Calculated properties

crystal & symmetry & functional & quadrupole coupling size (Mg) [MHz] & highest NQR line (Mg) [MHz] & field gradient Vzz (I) [×10²¹ V/m²] & field gradient's asymmetry (I) & quadrupole coupling size (I) [MHz] & highest NQR line (I) [MHz] \\
\hline
MgCs$_{2}$I$_{2}$Br$_{2}$ & I4/mmm, #139 & r2SCAN+rVV10 & 5.14 & 1.54 & 24.7 & 0.20 & 410 & 122 \\